Within r2SCAN, Sr4PdPt2 (Cm) is found to have a states at the Fermi level of 0.37 per eV per atom.
TlTiSbO6 (P312) was studied in r2SCAN, where its volume equals 12.3 Å³ per atom.
CaAc2InN (P4/mmm) was studied in r2SCAN+rVV10, where its electrons per atom (filled shells, In 5p) equals 2.4, its band centre from the Fermi level (filled shells, In 5p) equals -1.02 eV, its electrons per atom (filled shells, N 2p) equals 4.1 and its band centre from the Fermi level (filled shells, N 2p) equals -2.71 eV.
C20H26N4O6S2 (P-1) was studied in r2SCAN+rVV10, where its hole mass (at 6° from [110]) equals 4.8 m_e and its hole mass (at 11° from [1−10]) equals 10 m_e.
Within r2SCAN, BaAg3Si2 (C2/m) is found to have a plasma frequency of 4.04 eV, a rms Fermi velocity of 5.25 ×10⁵ m/s, a resistivity times mean free path of 17.2 ×10⁻¹⁶ Ω m², a lowest plasma frequency of 3.06 eV, a highest plasma frequency of 5.04 eV and a resistivity times mean free path along best axis of 11.8 ×10⁻¹⁶ Ω m².
Within r2SCAN, CaV3Sb4 (Fmmm) is found to have an electrons per atom (filled shells, V 3d) of 4.0, a band centre from the Fermi level (filled shells, V 3d) of -1.74 eV, an electrons per atom (filled shells, Sb 5s) of 1.7, a band centre from the Fermi level (filled shells, Sb 5s) of -9.79 eV, an electrons per atom (filled shells, Sb 5p) of 3.7 and a band centre from the Fermi level (filled shells, Sb 5p) of -3.31 eV.
CsFeScTe3 (P2_1/m) was studied in r2SCAN+rVV10, where its mean spins with what they induce (Fe) equals 4 μB.
Within r2SCAN, Y2NiCu2 (C2/m) is found to have a width of hyperbolic range of 0.00 eV and a mean interband ε2 from 800 to 2500 nm of 41.
Within r2SCAN, Ba2PdIn2 (C2/m) is found to have a field gradient Vzz (Pd) of -7.42 ×10²¹ V/m², a field gradient's asymmetry (Pd) of 0.23, a quadrupole coupling size (Pd) of 118 MHz and a highest NQR line (Pd) of 35.2 MHz.
TaNb4Si3 (I4/mcm) was studied in r2SCAN (remark: metallic, and in good metals electrons carry most of the heat), where its bulk over shear modulus equals 1.78, its longitudinal sound speed equals 6.59 km/s, its transverse sound speed equals 3.74 km/s, its mean sound speed equals 4.15 km/s, its Debye temperature equals 491 K and its minimum lattice thermal conductivity equals 1.2 W/(m K).
Within r2SCAN+rVV10, BaAgAsS3 (C2/m) is found to have a field gradient Vzz (Ag) of -11.4 ×10²¹ V/m², a field gradient's asymmetry (Ag) of 0.77, a field gradient Vzz (Ba) of -7.67 ×10²¹ V/m², a field gradient's asymmetry (Ba) of 0.25, a quadrupole coupling size (Ba) of 43.8 MHz and a highest NQR line (Ba) of 22.1 MHz.
Within r2SCAN, ordered Mg0.75Hg0.25O (Pmn2_1) is found to have a bulk over shear modulus of 3.09, a longitudinal sound speed of 5.59 km/s, a transverse sound speed of 2.66 km/s, a mean sound speed of 2.99 km/s, a Debye temperature of 378 K and a minimum lattice thermal conductivity of 1.1 W/(m K).
Y3PdZn (Fmmm) was studied in r2SCAN, where its net moment equals 0.03 μB per atom.
BaNiB2O5 (P1) was studied in HSE06, where its computed least direct gap equals 4.36 eV.
YFe2Si2 (I4/mmm) was studied in r2SCAN, where its mean interband ε2 from 800 to 2500 nm equals 27.
Within r2SCAN, ScMgPd14 (P4/mmm) is found to have an interband ε2 (3 eV) of 13 and an interband ε2 (5 eV) of 5.6.